Computed values

La2YLuO6 [P3m1], at 6 GPa by PBE (remark: doubtful) => shortest Lu–neighbor distance in the first coordination shell 2.173 Å
LuScTa$_2$O$_8$ (lutetium scandium tantalum oxide) [Cm, #8] by r2SCAN => shortest Lu–neighbor distance in the first coordination shell 2.098 Å, longest Lu bond length in the first coordination shell 2.382 Å
ClLuO$_3$Ti [C2/m, #12] by PBE => shortest Lu–neighbor distance in the first coordination shell 2.135 Å, longest Lu bond length in the first coordination shell 2.410 Å